Computed values

- Sr2CoN2 (space group I4/mmm), (001) surface, ending in Sr over N: DFT (r2SCAN) outer atoms move out from slab middle (Sr) 0.04 Å
- BaVAs2O8(010) slab (space group P21/c, no. 14), terminated by O over O, As and O: r2SCAN+U outer atoms move out from slab middle (O) 0.13 Å
- ScAu4 (space group I4/m), (121) surface, ending in ScAu4 over ScAu4: DFT (r2SCAN) outer atoms move out from slab middle (Au) 0.07 Å, outer atoms move out from slab middle (Sc) -0.07 Å
- orthorhombic Pd2Sn(100) slab, terminated by Pd over Pd and Sn: DFT (r2SCAN) outer atoms move out from slab middle (Pd) -0.29 Å